1. amorphous Ti91Ta9 oxide: r2SCAN+rVV10 (remark: a learned potential made the glass) high-frequency dielectric constant ε∞ 5.62, static permittivity εs 32.8
2. amorphous Zn49In39Al12 oxide: r2SCAN+rVV10 (remark: a learned potential made the glass) high-frequency dielectric constant ε∞ 4.13, static permittivity εs 13.1
3. a-GeSeS (atomic ratio Ge:Se:S = 30:30:40): r2SCAN+rVV10 (remark: a learned potential made the glass) high-frequency dielectric constant ε∞ 5.03, static permittivity εs 6.75
4. a-HfScOx (Hf:Sc = 67:33): r2SCAN+rVV10 (remark: a learned potential made the glass) high-frequency dielectric constant ε∞ 4.37, static permittivity εs 20.8
5. a-Ge–As–Te (22 at.% Ge, 38 at.% As and 40 at.% Te): r2SCAN+rVV10 (remark: a learned potential made the glass) high-frequency dielectric constant ε∞ 15.1, static permittivity εs 22.5
6. amorphous aluminum phosphorus oxide (P/(Al+P) = 0.21): r2SCAN+rVV10 (remark: a learned potential made the glass) high-frequency dielectric constant ε∞ 2.55, static permittivity εs 6.86
7. a-AlSiBOx (Al:Si:B = 53:29:18): r2SCAN+rVV10 (remark: a learned potential made the glass) high-frequency dielectric constant ε∞ 2.45, static permittivity εs 5.66
8. a-Si-Mg-O-N (cation ratio Si:Mg = 62:38, N/(N+O) = 0.55): r2SCAN+rVV10 (remark: a learned potential made the glass) high-frequency dielectric constant ε∞ 3.39, static permittivity εs 9.79
9. amorphous hafnium magnesium oxide (Mg/(Hf+Mg) = 0.06): r2SCAN+rVV10 (remark: a learned potential made the glass) high-frequency dielectric constant ε∞ 4.37, static permittivity εs 19.9
10. amorphous In65Ga35 oxide: r2SCAN+rVV10 (remark: a learned potential made the glass) high-frequency dielectric constant ε∞ 4.22, static permittivity εs 16.0
11. amorphous Zr72Ta28 oxide: r2SCAN+rVV10 (remark: a learned potential made the glass) high-frequency dielectric constant ε∞ 4.66, static permittivity εs 22.2
12. a-Sn-In-Ga-O (cation ratio Sn:In:Ga = 47:40:13): r2SCAN+rVV10 (remark: a learned potential made the glass) high-frequency dielectric constant ε∞ 4.31, static permittivity εs 16.5
13. a-Si-B-O-N (cation ratio Si:B = 84:16, N/(N+O) = 0.52): r2SCAN+rVV10 (remark: a learned potential made the glass) high-frequency dielectric constant ε∞ 3.13, static permittivity εs 6.01
14. amorphous Si59Mg28Zr8Y5 oxynitride with 15% N: r2SCAN+rVV10 (remark: a learned potential made the glass) high-frequency dielectric constant ε∞ 2.94, static permittivity εs 8.65
15. a-SiAlOx (Si:Al = 62:38): r2SCAN+rVV10 (remark: a learned potential made the glass) high-frequency dielectric constant ε∞ 2.23, static permittivity εs 4.76
16. amorphous La58Zr42 oxide: r2SCAN+rVV10 (remark: a learned potential made the glass) high-frequency dielectric constant ε∞ 4.40, static permittivity εs 25.6
17. a-AlNaSiOx (Al:Na:Si = 64:26:10): r2SCAN+rVV10 (remark: a learned potential made the glass) high-frequency dielectric constant ε∞ 2.53, static permittivity εs 7.30
18. a-TiNbTaOx (Ti:Nb:Ta = 43:36:21): r2SCAN+rVV10 (remark: a learned potential made the glass) high-frequency dielectric constant ε∞ 4.99, static permittivity εs 28.4
19. a-SnGaOx (Sn:Ga = 51:49): r2SCAN+rVV10 (remark: a learned potential made the glass) high-frequency dielectric constant ε∞ 4.05, static permittivity εs 14.3
20. a-InSiOx (In:Si = 73:27): r2SCAN+rVV10 (remark: a learned potential made the glass) high-frequency dielectric constant ε∞ 3.76, static permittivity εs 12.9
21. amorphous Ge41As20Te39: r2SCAN+rVV10 (remark: a learned potential made the glass) high-frequency dielectric constant ε∞ 18.9, static permittivity εs 33.9
22. a-SrAlSiOx (Sr:Al:Si = 40:30:30): r2SCAN+rVV10 (remark: a learned potential made the glass) high-frequency dielectric constant ε∞ 2.70, static permittivity εs 8.72
23. a-Ge–Sb–Se–S (23 at.% Ge, 29 at.% Sb, 24 at.% Se and 24 at.% S): r2SCAN+rVV10 (remark: a learned potential made the glass) high-frequency dielectric constant ε∞ 11.3, static permittivity εs 23.6
24. amorphous Si71Ca19B10 oxynitride with 71% N: r2SCAN+rVV10 (remark: a learned potential made the glass) high-frequency dielectric constant ε∞ 3.55, static permittivity εs 8.92
25. a-Ge–Se (14 at.% Ge and 86 at.% Se): r2SCAN+rVV10 (remark: a learned potential made the glass) high-frequency dielectric constant ε∞ 6.81, static permittivity εs 8.41
26. a-BCaOx (B:Ca = 69:31): r2SCAN+rVV10 (remark: a learned potential made the glass) high-frequency dielectric constant ε∞ 2.62, static permittivity εs 7.34
27. a-LaTeOx (La:Te = 27:73): r2SCAN+rVV10 (remark: a learned potential made the glass) high-frequency dielectric constant ε∞ 4.17, static permittivity εs 20.9
28. amorphous B51N41H8 at 2.849 g/cm³: r2SCAN+rVV10 (remark: a learned potential made the glass) high-frequency dielectric constant ε∞ 5.48, static permittivity εs 9.14
29. a-YHfOx (Y:Hf = 54:46): r2SCAN+rVV10 (remark: a learned potential made the glass) high-frequency dielectric constant ε∞ 4.05, static permittivity εs 19.5
30. amorphous Si50Li23Al15Sr12 oxide: r2SCAN+rVV10 (remark: a learned potential made the glass) high-frequency dielectric constant ε∞ 2.46, static permittivity εs 6.86
31. amorphous zirconium tantalum lanthanum oxide (Ta/(Zr+Ta+La) = 0.09, La/(Zr+Ta+La) = 0.06): r2SCAN+rVV10 (remark: a learned potential made the glass) high-frequency dielectric constant ε∞ 4.66, static permittivity εs 25.0
32. a-Ge–P–Se–S (23 at.% Ge, 7 at.% P, 39 at.% Se and 31 at.% S): r2SCAN+rVV10 (remark: a learned potential made the glass) high-frequency dielectric constant ε∞ 5.53, static permittivity εs 7.36